First-principles data

With r2SCAN+rVV10, we obtain for magnesium and molybdenum co-doped tetragonal-phase ZrO2 (P42/nmc), at 6.25% and 6.25% of cation sites, respectively (cell and ions relaxed to zero stress, single Zr28Mg2Mo2O64 SQS cell) (remark: the tetragonal cell is distorted, and is tetragonal only on average) an effective coordination number of Mg of 5.4, a mean bond length of Mg of 2.120 Å, an effective coordination number of Zr of 6.6, a mean bond length of Zr of 2.147 Å, an effective coordination number of Mo of 4.1 and a mean bond length of Mo of 1.813 Å.
With r2SCAN+rVV10, we obtain for magnesium and tantalum co-doped tetragonal-phase Hf0.5Zr0.5O2 (P42/nmc), at 3.12% and 6.25% of cation sites, respectively (cell and ions relaxed to zero stress, single Zr15Hf14Ta2MgO64 SQS cell) (remark: the tetragonal cell is distorted, and is tetragonal only on average; the atoms moved further after the cell was relaxed, which leaves some stress) an effective coordination number of Mg of 5.1, a mean bond length of Mg of 2.092 Å, an effective coordination number of O of 3.2 and a mean bond length of O of 2.126 Å.